{"compound": "baddeleyite-type hafnia", "system": "(Si(Hf)–V(O)) defect complex, charge -1, spin 1/2, on the O site with 3 Hf at a mean 2.08 Å, about C1 symmetry, nucleus: Hf with 6 O at 2.02 to 2.20 Å, 3.42 Å from the atom with the most spin", "method": "DD-PBE0 on HSE06 geometries", "remark": "the isotropic part lacks core polarization", "¹⁷⁷Hf Fermi contact hyperfine interaction [MHz]": 30.1, "¹⁷⁷Hf dipolar HFC A_dip (A∥ = A_iso + 2A_dip) [MHz]": 2.37}
{"compound": "a-InGaZnO4 (low density, 4.75 g/cc)", "system": "O atom (neighbours Ga at 1.84 Å (which has 4 O), Zn at 1.94 Å (4 O), In at 2.12 Å (5 O)), pristine structure from quench run 8", "method": "r²SCAN", "remark": "not checked against measurements; a learned potential made the glass", "O 1s binding energy shift in the initial-state approximation, relative to the O mean in the pristine film [eV]": -0.28}
{"compound": "Al7InN8", "space_group": "No. 8", "system": "Mn(Al) defect, ordered alloy, Wyckoff position 4b, coordinated by 4 N at an average distance of 1.90 Å", "method": "DD-RSH-CAM", "remark": "less sure for a partly filled d or f shell; a charge may not be stable; this method missed its lab check", "(2+/1+) charge transition level above the VBM [eV]": 0.29, "(2+/1+) charge transition level below the CBM [eV]": 4.93}
{"compound": "hcp Ru (10-12)[1-210] symmetrical tilt grain boundary containing Cu", "system": "1.46 at/nm² of solute", "method": "r²SCAN", "remark": "this method missed its lab check", "ΔE_seg of the lowest-energy segregation site vs. the most stable bulk Ru site (negative = favourable) [eV]": -0.57}
{"compound": "silicon", "space_group": "No. 227", "system": "cleavage along a (110) plane doped with Ge at Si sites, germanium sheet concentration 1.19/nm², equivalent to 1 in every 4 primitive planar cells, neutral supercell, split at an interlayer distance of 1.92 Å and then relaxed, Ge on the exposed face", "method": "r²SCAN", "Bader charge on Ge [e]": -0.09, "nearest Ge–Si separation [Å]": 2.405, "signed perpendicular distance Δz of Ge above the outermost atom of the host [Å]": 0.17}
{"compound": "Σ3 (552)/(112)[1-10] ATGB in fcc Al", "method": "r²SCAN", "remark": "not checked against measurements", "interfacial work of separation [J/m^2]": 1.92}
{"compound": "initially bare cubic TaN(100), after replacing 10.4 N per nm² by O", "system": "cell area 0.77 nm²", "method": "r2SCAN+rVV10", "remark": "a rebuilt layer, which a real surface needn't reach; from a provisional projection; the starting surface has a lower form", "average Ta-N back-bond ICOHP before surface modification (bonds that stay intact, surface Ta that receives 2 added O) [eV]": -3.92, "post-modification mean ICOHP of surviving back bonds to N at surface Ta bonded to 2 added O [eV]": -4.35}
{"compound": "otherwise H-saturated Ge(001)(2×1)", "system": "reaction Ge2H6(g) → GeH3* + GeH3* (dissociative adsorption; GeH3 goes to the Ge atom and GeH3 to the Si atom) at the two atoms of one dimer (bare Ge and bare Si), surface supercell of 2.56 nm²", "method": "transition-state theory on rev-vdW-DF2//r2SCAN+rVV10", "remark": "r2SCAN+rVV10 missed its lab check on barriers", "log10(rate/s⁻¹) per free site from the gas at 1 Torr, 300 °C": -1.2, "log10(rate/s⁻¹) per free site from the gas at 1 Torr, 400 °C": -0.8, "log10(rate/s⁻¹) per free site from the gas at 1 Torr, 500 °C": -0.5, "log10 k (s⁻¹) for barrier crossing from the adsorbed state, 300 °C": 5.6, "log10 k (s⁻¹) for barrier crossing from the adsorbed state, 400 °C": 6.6, "log10 k (s⁻¹) for barrier crossing from the adsorbed state, 500 °C": 7.4}
{"compound": "O-vacancy defect near the interface between HfSiO4 and Si(001)", "system": "interface no. 2, lower (001) face of Si/amorphous HfSiO4, 5.7 Å from the interface into the HfSiO4, site coordinated by 2 Si", "method": "HSE", "remark": "one site in one model; one charge is only metastable; this method missed its lab check", "Fermi energy relative to the Si VBM at which charge states +1 and 0 are equally stable [eV]": -0.85, "E_c − E(+1/0), Si [eV]": 1.98, "(+1/0) charge transition level above the VBM of amorphous HfSiO4 [eV]": 2.34, "E_c − E(+1/0), amorphous HfSiO4 [eV]": 3.56}
{"compound": "bare W(110)", "system": "reaction Hf(NMe2)4 → Hf(NMe2)3* + NMe2* (Hf(NMe2)4 = tetrakis(dimethylamido)hafnium) at a full inhibitor layer of butyl(dimethylamino)dimethylsilane (bound by SiMe2(nBu)(NMe2) → SiC8H20N* + ½ H2; 2.0 per nm²), 1.48 nm² cell", "method": "optB88-vdW//r2SCAN+rVV10", "remark": "not checked against measurements", "E_TS − E(separated reactants) [eV]": 1.63, "transition-state energy relative to the adsorbed state [eV]": 2.84, "shift of the transition-state energy by the inhibitor, inhibited less uninhibited surface, each at its best site [eV]": 4.60}
{"compound": "isolated Br⁰–Zr⁰ atom pair", "system": "lowest state found, E(AB) − E(A) − E(B)", "method": "scalar-relativistic PBE0", "remark": "not checked against measurements", "interatomic potential at 0.3 Å [eV]": 8848.4, "interatomic potential at 0.35 Å [eV]": 5935.4, "interatomic potential at 0.4 Å [eV]": 4118.8, "interatomic potential at 0.45 Å [eV]": 2984.4, "interatomic potential at 0.5 Å [eV]": 2196.3, "interatomic potential at 0.6 Å [eV]": 1169.0}
{"compound": "TiN(111) with a complete O monolayer at the would-be N positions and 1/3 ML of H bound to O", "system": "Hf atom (bonded to 4 O, and to O of the surface) of intact adsorbed Hf(OMe)4, surface coverage 1.08 nm⁻²", "method": "r2SCAN ΔSCF on r2SCAN+rVV10 geometries", "remark": "its lab check passed, but had no case like this; an idealized termination; its calibration, in a metal, may not carry over; the hole is probably overscreened in this small cell; less sure for a transition metal in a compound", "Hf 4f7/2 binding energy (referenced to the Fermi level, calibrated to one measured line) [eV]": 17.00}
{"compound": "DB_Si (Ge2Si back-bond configuration) near the Si0.75Ge0.25(001)/SiO2/HfO2 interface (Si0.75Ge0.25 at the in-plane lattice constant of Si)", "system": "0.6 Å into the Si0.75Ge0.25 from interface 4, the lower (001) face of Si0.75Ge0.25 against SiO2, total charge 0, reaction: Si-H + H′2 → Si-H′ + HH′", "method": "HISS", "remark": "one path at one site in one model; more than one step, with one saddle converged; the same calculation in HSE06 missed its lab check", "E_TS − E_IS [eV]": 3.18, "reverse activation energy [eV]": 3.18}
{"compound": "the gas-phase dissociative ionization e⁻ + BMe2(NH3) → BMe2⁺ + NH3 + 2 e⁻", "method": "r2SCAN-D4//ωB97X-D3(BJ)", "remark": "not checked against measurements", "thermochemical threshold at 0 K [eV]": 6.96}
{"compound": "IrCl3 + Si2H6 → Ir(SiH3)Cl2 + SiH3Cl (silylation, gas phase)", "method": "ωB97X-D3(BJ)", "reacting Ir-Cl bond length in reactant 1 [Å]": 2.18, "BO_Mayer(Ir–Cl) of the reacting bond in reactant 1": 1.14, "q(Ir) (Hirshfeld, reactant 1) [e]": 0.28, "length of the Si-Si bond of the second reactant that undergoes reaction [Å]": 2.33, "Si-Si Mayer bond order (reacting bond, second reactant)": 0.95, "second reactant's Hirshfeld charge on the reaction-site silicon atom [e]": 0.2}
{"compound": "Mo(CO)6 adsorbed on amorphous SiO2 with 2.1 OSiMe3 and 2.1 OH per nm²", "system": "molecular adsorbate, areal density 0.69 nm⁻²", "method": "rev-vdW-DF2//r2SCAN+rVV10", "remark": "not checked against measurements; one small patch, and a learned potential made the glass; the surface is metastable, as it has a lower form", "adsorption energy, defined as E(adsorbate/surface) − E(surface) − E(free adsorbate) [eV]": -0.58}
{"compound": "the reaction CH2CNH* → CH2CN* + H* on Si-terminated TaSi2(10-12)", "method": "RPBE//rev-vdW-DF2", "intrinsic activation energy of the surface step, from the adsorbed reactant [eV]": 1.32, "saddle-point energy with respect to the gaseous reactant [eV]": -0.12}
{"compound": "hafnium monosilicide", "space_group": "No. 62", "system": "(011) surface, outer planes as cut: Si2/Si2/Hf2/Hf2 at depths of 0.0/0.7/1.5/2.2 Å, axes: 6.9 × 3.8 × 5.2 Å", "method": "rev-vdW-DF2", "remark": "not checked against measurements", "work function [eV]": 5.16}
{"compound": "molybdenum", "space_group": "No. 229", "system": "freestanding 1.1-nm-thick (100)-oriented thin film, thickness: 7 atomic layers, adsorbate: Cl (ordered, top side only), coverage: 10.1 atoms/nm²", "method": "r²SCAN", "remark": "not checked against measurements; the adsorbed atoms are so close that they probably repel and overlap; for the clean film: magnetic here, unlike the bulk, perhaps spuriously", "adsorption energy per Cl atom relative to ½ Cl2 (negative = bound, no ZPE) [eV]": -2.94}
{"compound": "m-Hf0.5Zr0.5O2 (-111) slab in vacuum (P21/c, 5 cation layers)", "system": "alternating Hf/Zr layers, coverage of 2 H2O per 44 Å² surface cell on each side", "method": "r2SCAN+rVV10", "remark": "the same calculation in HSE06 missed its lab check; sensitive to the arrangement of H; the k-mesh can miss a band edge", "ionisation energy from the bulk band edge (face with the higher vacuum level) [eV]": 6.60, "bulk-referenced ionization potential on the side with the lower vacuum level [eV]": 6.55}
{"compound": "AlH(CH3)2F adsorbed on the Al-terminated Al3Ti(110) surface", "method": "rev-vdW-DF2", "minimum bond length from adsorbed-species fluorine to surface aluminum [Å]": 1.86, "minimum bond length from adsorbed-species hydrogen to surface aluminum [Å]": 1.73, "r(Al–C) within the adsorbate [Å]": 1.96, "r(Al–F) within the adsorbate [Å]": 1.83, "r(Al–H) within the adsorbate [Å]": 1.73}
{"compound": "gaseous SnMeI", "system": "name: iodo(methyl)tin", "method": "binary-encounter-Bethe (BEB) theory on Hartree-Fock orbitals with an ωB97M-V threshold", "remark": "not checked against measurements", "total ionisation cross section σ_ion for 70 eV electrons [Å²]": 12.7, "total ionisation cross section σ_ion for 100 eV electrons [Å²]": 11.6, "total ionisation cross section σ_ion for 200 eV electrons [Å²]": 8.41, "total ionisation cross section σ_ion for 500 eV electrons [Å²]": 4.60, "total ionisation cross section σ_ion for 1000 eV electrons [Å²]": 2.71}
{"compound": "isolated Li⁰–Ni⁰ atom pair", "system": "unrestricted formalism, lowest electronic state obtained", "method": "scalar-relativistic r2SCAN", "net number of unpaired electrons at 0.7 Å": 1, "net number of unpaired electrons at 0.8 Å": 1, "net number of unpaired electrons at 0.9 Å": 1, "net number of unpaired electrons at 1 Å": 1, "net number of unpaired electrons at 1.1 Å": 1, "net number of unpaired electrons at 1.2 Å": 1}
{"compound": "a-SiCN:H (21 at.% H, Si46N32C26H28)", "system": "one Xe atom, diffusion bottleneck in a single cell, its center 2.21 Å from the closest atom of the guest-free glass, closest contact d(Xe–H) = 2.54 Å", "method": "PBE0-D3(BJ) on r2SCAN+rVV10 geometries", "remark": "not checked against measurements; the glass is a bond-switching model; bonds of the glass change; the gas only turns or shifts at the saddle; counted from a lower form of the glass", "percolation barrier for diffusion through the glass, measured from the deepest site [eV]": 4.54}